Calculated properties

copper (Cu) in Fm-3m, no. 225, periodically ordered alloy containing 1 Ca_Cu per 16 Cu lattice sites, neutral Im-3m Cu<sub>15</sub>Ca cell, [110] uniaxial tensile loading, all other stresses relaxed to zero
functional: DFT-r2SCAN
bond length d of the most stretched Cu–Cu pair at a tensile strain of 6.1%: 2.698 Å
bond length d of the most stretched Cu–Cu pair at a tensile strain of 7.5%: 2.748 Å
bond length d of the most stretched Cu–Cu pair at a tensile strain of 10%: 2.843 Å